## Cs$_{2}$SnSbAs in Ima2, #46
HSE results
calculated least direct gap: 1.69 eV